First-principles data

Calculations on the decomposition of surface-bound MoO₂Br₂ to surface-bound MoOBr₂ and O on Mo(321) with 10.8 coadsorbed H atoms per nm² (supercell area of 1.11 nm²) with harmonic transition-state theory on rev-vdW-DF2 (remark: this method missed its lab check on clean surfaces' barriers; may be too fast, as any rise to the separated fragments isn't counted; further bonds break past the saddle) yield a decadic logarithm of the reactive sticking coefficient at 300 °C in the absence of blocking by the layer of 0.0.
With harmonic transition-state theory on rev-vdW-DF2, we obtain for the reaction HCOOH* → COOH* + H* on Ru(10-15) precovered with 1.2 dmpd per nm² (1.69 nm² cell, dmpd: 2,4-dimethylpentadienyl) (remark: this method missed its lab check on clean surfaces' barriers; any barrier to entering the layer is left out) a decadic logarithm of the reactive sticking coefficient at 300 °C in the absence of blocking by the layer of 0.0.
With harmonic transition-state theory on rev-vdW-DF2, we obtain for N₂H₄(ads) → NH₂NH(ads) + H(ads) on acetylacetonate-covered Ir(111) (1.9 ligands/nm²) (1.61 nm² cell, acac: acetylacetonate) (remark: this method missed its lab check on clean surfaces' barriers; any barrier to entering the layer is left out) a decadic logarithm of the reactive sticking coefficient at 300 °C in the absence of blocking by the layer of 0.0.
With harmonic transition-state theory on optB88-vdW//rev-vdW-DF2, we obtain for the reaction Rh(acac)(CO)2* → Rh(acac)(CO)* + CO* on Rh(211) precovered with 1.7 acac per nm² (1.78 nm² cell, acac: acetylacetonate) (remark: the same calculation in rev-vdW-DF2 missed its lab check on clean surfaces' barriers; any barrier to entering the layer is left out; may be too fast, as any rise to the separated fragments isn't counted) a decadic logarithm of the reactive sticking coefficient at 300 °C in the absence of blocking by the layer of 0.0.